r²SCAN+rVV10 predicts that InSe (P-6m2, #187) has an exfoliation energy of 15.1 meV/Å², an exfoliation energy of 53 meV/atom, a layer ionisation energy of 6.27 eV and a layer electron affinity of 4.21 eV.
Experiment gives MgO (Fm-3m) an electron affinity of 1 eV. HSE06 predicts that the (210) surface of MgO (half a layer of MgO termination above MgO, from the bulk band edges) has an electron affinity of -0.3 eV.
r²SCAN with HSE06 band edges predicts that F vacancy in Na4AgF5 (Immm) (site 4j at 0.5 0 0.11, in the growth that favours it most) (remark: further charges may be stable) has a formation energy with Fermi level in mid gap of 2.60 eV.
r²SCAN+rVV10 gives BiS₂ (C2/m, #12) a layer ionisation energy of 5.90 eV, a layer electron affinity of 4.12 eV, a layer thickness between outermost nuclei of 3.09 Å, a layer spacing in the crystal of 4.53 Å and a shortest contact between layers of 3.28 Å.
r²SCAN+rVV10 with HSE06 band edges gives a vacant magnesium site in CaAl2Si2-type Mg₂BaAs₂ a zero phonon line (electron capture at charge -1) of 0.99 eV, a relaxation energy (electron capture at charge -1) of 0.27 eV, a mean phonon energy (electron capture at charge -1) of 25 meV, a lower bound on the Huang Rhys factor (electron capture at charge -1) of 10.8, a classical barrier to nonradiative capture (electron capture at charge -1) of 0.49 eV and an emission peak if radiative (electron capture at charge -1) of 0.72 eV.
HSE06 gives indium hopping between interstitial positions in ordered ferroelectric Hf₀.₅Zr₀.₅O₂ (3+ charge state) (remark: r2SCAN's barrier changed by +0.40 eV from the smaller supercell to the larger, so it may not be converged in the cell's size) a migration barrier (along [1 0 0]) of 2.29 eV.
HSE06 predicts that the (110) surface of Gd2HfO5 (Cmcm) (ending in 3 O over Hf, from the bulk band edges) has an ionization energy of 6.6 eV.
HSE06 gives the oxygen self-interstitial in M'-TaLuO₄ (P2/c, #13) (remark: further charges may be stable) a transition level above valence band (+2/0) of 0.78 eV, a transition level below conduction band (+2/0) of 4.98 eV, a transition level above valence band (0/-2) of 2.65 eV and a transition level below conduction band (0/-2) of 3.10 eV.